First-principles data

CsMoO3 (110) in #11, 8.0 Å film; TASK; electron affinity (EA) 1.79 eV
HfSe8Ta2Ti, Br at the Se position (BrSe) (site 1 of 8) in a sheet, 1 in 32; DFT-PBEsol; work function 5.08 eV
I5InPb2 in #69, neutral vacancy on the Pb sublattice (VPb), 32-atom cell; DFT-PBEsol; theoretical widest band gap in the vicinity of the Fermi level 1.690 eV; theoretical E_gap (HOMO-LUMO) 0.000 eV
Bi2Cs2HgRb2 in #166; DFT-r2SCAN (remark: doubtful); hole eff. mass (directional harmonic avg.) 1.211 m0
CuTa (100) in #129, 11.1 Å film; DFT-HSE06; work function 4.21 eV
CuInSSe in #9; DFT (LDA); volume 21.9 Å3/atom
Sc2ZrGa2 in P4/mbm, Si substituting for Ga, 1 in 12; DFT (LDA); density of states within about 0.4 eV of the Fermi energy 1.136 states/eV per atom
Ag5BrF4 (100) in #87, 11.7 Å film; DFT-r2SCAN; electron affinity (EA) 5.03 eV